First-principles data

| Formula | Space group | System | Theory | Remark | ε(+1/0) − E$_{VBM}$,bulk at the core [eV] | ε(0/-1) − E$_{VBM}$,bulk at the core [eV] | Charge transition level ε(+1/0) in the bulk, relative to the VBM [eV] |
|---|---|---|---|---|---|---|---|
| SiC | F-43m | Cr on Si's site at the Si core of the 90° Shockley partial, Burgers vector 1/6⟨112⟩, line along ⟨110⟩, glide plane (111), core structure: glide set, with the double-period reconstruction, one defect per 12.3 Å of line | r²SCAN | not checked against measurements | 1.21 | 1.54 | 0.07 |